non-crystalline InGaZnO4 formed by cooling at 270 kelvin per picosecond, O atom (bonded to 2 In and 3 Zn; to 1 In and 3 Zn without the defect; 1.83 Å from the defect) at interstitial H (charge -1; as a hydroxyl; nearest metals Zn at 2.2 Å, Zn at 2.3 Å, In at 2.5 Å, In at 2.6 Å and In at 2.7 Å)
functional: HSE06 on r2SCAN geometries
remark: such values missed their lab check; a learned potential made the glass; metals trap two of the electrons, and in HSE06 such forms are almost never as stable as charge +1; includes a lasting rearrangement of the glass
oxygen-17 quadrupolar coupling C_Q: -2.67 MHz